Calculations on Al3Cu2PdZr2Hf [Amm2] with r2SCAN meta-GGA yield an average Bader charge of Hf of 1.49 e, an average Bader charge of Zr of 1.49 e, an average Bader charge of Pd of -3.16 e, an average Bader charge of Cu of -2.24 e and an average Bader charge of Al of 1.06 e.